Cs₂CaBr₄ (I4/mmm) | r²SCAN+rVV10 | minimum calcium–bromine bond distance d_min 2.81 angstrom | minimum cesium–bromine bond distance d_min 3.54 angstrom
C₁₄H₃₂N₂O₈P₂ (P1̄) | r²SCAN+rVV10 | minimum hydrogen–nitrogen bond distance d_min 1.01 angstrom | minimum carbon–hydrogen bond distance d_min 1.10 angstrom | minimum carbon–oxygen bond distance d_min 1.23 angstrom | minimum hydrogen–phosphorus bond distance d_min 1.42 angstrom
BaLaPt2 (R-3m) | r2SCAN meta-GGA | minimum lanthanum–platinum bond distance d_min 2.98 angstrom | minimum barium–platinum bond distance d_min 3.22 angstrom
MnFe₄Pd₁₅ (P4/mmm) | r2SCAN meta-GGA | minimum iron–palladium bond distance d_min 2.69 angstrom | Pd–Pd nearest-neighbor distance 2.72 angstrom | minimum manganese–palladium bond distance d_min 2.73 angstrom
SrIrGeSi₂ (I4mm) | r2SCAN meta-GGA | minimum iridium–silicon bond distance d_min 2.38 angstrom | minimum iridium–germanium bond distance d_min 2.48 angstrom | minimum strontium–germanium bond distance d_min 3.18 angstrom
CaMnSiO4(OH) (P212121) | r²SCAN+U | minimum hydrogen–oxygen bond distance d_min 1.03 angstrom | minimum silicon–oxygen bond distance d_min 1.63 angstrom | minimum manganese–oxygen bond distance d_min 1.86 angstrom | minimum calcium–oxygen bond distance d_min 2.30 angstrom
Ta₂Rh₃Ir₃ (Pmmm) | r2SCAN meta-GGA | minimum tantalum–iridium bond distance d_min 2.73 angstrom | minimum rhodium–iridium bond distance d_min 2.74 angstrom | Rh–Rh nearest-neighbor distance 2.74 angstrom
Ba₂Ag₂TeSe₂ (C2/m) | r²SCAN+rVV10 | minimum silver–selenium bond distance d_min 2.67 angstrom | minimum silver–tellurium bond distance d_min 2.85 angstrom | minimum barium–selenium bond distance d_min 3.20 angstrom
La₂RhAl₃ (R3̄m) | r2SCAN meta-GGA | minimum rhodium–aluminum bond distance d_min 2.80 angstrom | minimum lanthanum–aluminum bond distance d_min 3.28 angstrom
Sc₂Rh₂Ga₃Ge (Cm) | r2SCAN meta-GGA | minimum rhodium–germanium bond distance d_min 2.51 angstrom | minimum rhodium–gallium bond distance d_min 2.53 angstrom | minimum scandium–rhodium bond distance d_min 2.77 angstrom
V₆AuSi (Pm3̄) | r2SCAN meta-GGA | V–V nearest-neighbor distance 2.32 angstrom | minimum vanadium–silicon bond distance d_min 2.65 angstrom | minimum vanadium–gold bond distance d_min 2.68 angstrom
Mg₃Ga₄Ge₂ (P6̄2m) | r2SCAN meta-GGA | minimum gallium–germanium bond distance d_min 2.61 angstrom | Ga–Ga nearest-neighbor distance 2.69 angstrom | minimum magnesium–gallium bond distance d_min 2.84 angstrom
Rb₄EuI₆ (R3̄c) | r²SCAN+rVV10 | minimum europium–iodine bond distance d_min 3.22 angstrom | minimum rubidium–iodine bond distance d_min 3.62 angstrom
Hf₂MnRu (P4/mmm) | r2SCAN meta-GGA | minimum hafnium–ruthenium bond distance d_min 2.79 angstrom | minimum hafnium–manganese bond distance d_min 2.83 angstrom
CsRbPb₂F₆ (Amm2) | r2SCAN meta-GGA | minimum lead–fluorine bond distance d_min 2.25 angstrom | minimum rubidium–fluorine bond distance d_min 2.82 angstrom | minimum cesium–fluorine bond distance d_min 2.94 angstrom
FeGe₂ (Fm3̄m) | r2SCAN meta-GGA | minimum iron–germanium bond distance d_min 2.50 angstrom